First-principles data

Crystal  Symmetry  Method  Energy of formation [eV/atom]
Pu₃Br₃F₅  P6̄2m, #189  r²SCAN+rVV10  -3.2
La₈NiAu₂  C2/m, #12  r²SCAN  -0.4
Tl₂HgMnBr₆  P1̄, #2  r²SCAN+U+rVV10  -0.9
Ba2UMoO6  Fm-3m  r²SCAN+U  -3.1